Simulation summary

| compound | functional | remark | result |
|---|---|---|---|
| interface of In0.0625Ga0.9375As0.0625P0.5Sb0.4375 with germanium, pseudomorphic on Ge(110) | HSE06 + SOC | this method failed a lab check: barrier for electrons | CBM of Ge relative to In0.0625Ga0.9375As0.0625P0.5Sb0.4375 -0.133 eV |
| In0.1875Ga0.8125As0.75P0.25/Ge0.90625Sn0.09375 on Ge0.90625Sn0.09375(110) | HSE06 + SOC | this method failed a lab check: barrier for electrons | CBM of Ge0.90625Sn0.09375 relative to In0.1875Ga0.8125As0.75P0.25 -0.055 eV |
| interface of lanthanum scandate with strontium stannate, pseudomorphic on LaScO3(001) | a dielectric-dependent hybrid + SOC | this method failed a lab check: barrier for electrons | CBM of SrSnO3 relative to LaScO3 -2.504 eV |
| interface of InxAl1−xP (x = 0.125) with gallium phosphide, pseudomorphic on GaP(001) | HSE06 + SOC | - | CBM of GaP relative to In0.125Al0.875P 0.541 eV; VBM of In0.125Al0.875P relative to GaP -0.416 eV; computed bandgap of In0.125Al0.875P 2.093 eV; computed bandgap of GaP 2.218 eV |
| interface of lanthanum gallate with potassium tantalate, pseudomorphic on LaGaO3(001) | a dielectric-dependent hybrid + SOC | this method failed a lab check: barrier for electrons | CBM of KTaO3 relative to LaGaO3 -2.087 eV |
| GaSb/Hg0.4375Mg0.5625Se0.8125Te0.1875 on GaSb(110) | HSE06 + SOC | this method failed a lab check: barrier for electrons | CBM of Hg0.4375Mg0.5625Se0.8125Te0.1875 relative to GaSb -0.474 eV |
| AlAs0.9375Sb0.0625/Al0.5625Ga0.4375As on GaAs(001) | HSE06 + SOC | - | CBM of Al0.5625Ga0.4375As relative to AlAs0.9375Sb0.0625 0.267 eV; VBM of AlAs0.9375Sb0.0625 relative to Al0.5625Ga0.4375As -0.089 eV; computed bandgap of AlAs0.9375Sb0.0625 1.778 eV; computed bandgap of Al0.5625Ga0.4375As 1.956 eV |
| interface of InAs1−xPx (x = 0.75) with InxAl1−xAs (x = 0.3125), pseudomorphic on InP(001) | HSE06 + SOC | - | CBM of In0.3125Al0.6875As relative to InAs0.25P0.75 0.604 eV; VBM of InAs0.25P0.75 relative to In0.3125Al0.6875As 0.011 eV; computed bandgap of InAs0.25P0.75 1.094 eV; computed bandgap of In0.3125Al0.6875As 1.709 eV |
| interface of PbZrxTi1−xO3 (x = 0.5) with Ba0.5Sr0.5Zr0.75Sn0.25O3, pseudomorphic on Ba0.5Sr0.5Zr0.75Sn0.25O3(001) | a dielectric-dependent hybrid + SOC | this method failed a lab check: barrier for electrons | CBM of Ba0.5Sr0.5Zr0.75Sn0.25O3 relative to PbZr0.5Ti0.5O3 1.491 eV |
| interface of AlxGa1−xP (x = 0.5) with InxAl1−xP (x = 0.1875), pseudomorphic on GaP(001) | HSE06 + SOC | - | CBM of In0.1875Al0.8125P relative to Al0.5Ga0.5P -0.239 eV; VBM of Al0.5Ga0.5P relative to In0.1875Al0.8125P 0.099 eV; computed bandgap of Al0.5Ga0.5P 2.213 eV; computed bandgap of In0.1875Al0.8125P 2.072 eV |
| interface of KNbxSb1−xO3 (x = 0.75) with lanthanum scandate, pseudomorphic on GdScO3(001) | a dielectric-dependent hybrid + SOC | this method failed a lab check: barrier for electrons | CBM of LaScO3 relative to KNb0.75Sb0.25O3 3.354 eV |
| interface of indium arsenide with In0.125Al0.5Ga0.375Sb, pseudomorphic on In0.1875Ga0.8125Sb(110) | HSE06 + SOC | - | CBM of In0.125Al0.5Ga0.375Sb relative to InAs 1.389 eV; VBM of InAs relative to In0.125Al0.5Ga0.375Sb -0.337 eV; computed bandgap of InAs 0.087 eV; computed bandgap of In0.125Al0.5Ga0.375Sb 1.139 eV |